Calculated properties

GLLB-SC run on Cu2InAlSe4 [P-3m1] finished: theoretical VBM–CBM gap = 1.5 eV
rev-vdW-DF2 run on NbTiSe3Te [P3m1] finished: theoretical VBM–CBM gap = 0.0 eV
DFT (LDA) run on CrAlF5 [Immm] finished: theoretical VBM–CBM gap = 0.0 eV
r2SCAN+rVV10 run on PbSi4C3Ge2 [R3m], at 8 GPa finished: theoretical VBM–CBM gap = 0.0 eV